First-principles data

At the HSE06 level, neutral interstitial Mg in tetragonal Mg<sub>2</sub>Rh<sub>2</sub>Zn (space group P4/mbm) (40-atom cell) shows a mean density of states in a window of roughly ±0.4 eV centred on E<sub>F</sub> of 0.210 states/eV per atom.

According to r2SCAN+SOC, a neutral vacant Sn site in tetragonal Ti<sub>2</sub>NbSn (space group P4/mmm) (32-atom cell) has a mean density of states in a window of roughly ±0.4 eV centred on E<sub>F</sub> of 0.951 states/eV per atom.

According to HSE06, the (010) surface of Ag2In5Sn (space group Cm) (6.4 Å film) has a calculated energy band gap of 0.00 eV.

At the MACE-MPA-0 (machine-learned potential) level, La6CN2 (space group P-1) (remark: doubtful) shows an E<sub>form</sub> of -0.70 eV per atom.

At the PBEsol+D3(BJ) level, a (110) slab of orthorhombic La<sub>2</sub>OSe<sub>2</sub> (space group Cmc2<sub>1</sub>) (16.1 Å film) shows an ionisation energy of 4.67 eV.

At the PBEsol level, a (010) slab of orthorhombic Rh<sub>2</sub>Ni (space group Pmmn) (9.2 Å film) shows a surface energy of 2.74 J m⁻².

According to r²SCAN, a (11-20) slab of hexagonal Sc<sub>2</sub>NS (space group P6<sub>3</sub>/mmc) (5.0 Å film) has an average nearest-neighbor distance of 2.243 Å, a vertical distance between the film's topmost and bottommost nuclei of 4.033 Å and a shortest nearest-neighbor distance of 2.099 Å.

At the LDA level, monoclinic Tl<sub>2</sub>SnF<sub>2</sub>BrCl<sub>3</sub> (space group C2) (remark: doubtful: it includes the strain energy of another functional's geometry) shows an enthalpy of mixing ΔH<sub>mix</sub> from the C2/m end members Tl<sub>2</sub>SnF<sub>2</sub>Cl<sub>4</sub> and Tl<sub>2</sub>SnF<sub>2</sub>Br<sub>4</sub> of 1.754 meV/atom.

According to r²SCAN, cubic V<sub>2</sub>Al<sub>3</sub> (space group P4<sub>1</sub>32) has a mean density of states in a window of roughly ±0.4 eV centred on E<sub>F</sub> of 0.776 states/eV per atom.

At the PBEsol level, a (001) slab of monoclinic CaPtGe (space group P2<sub>1</sub>/c) (3.5 Å film) shows a surface energy of 1.29 J m⁻².

According to r²SCAN, Al substituting for Po in cubic Cs<sub>2</sub>PoAt<sub>6</sub> (space group Fm-3m) (1 in 4) (remark: doubtful) has a total spin moment m<sub>s</sub> of the cell of 0.500 Bohr magnetons and a largest local spin magnetic moment μ<sub>spin</sub> of 0.044 Bohr magnetons.

According to r²SCAN, YbNbO4 (space group I41/amd) has an average volume per atom of 13.9 Å^3/atom.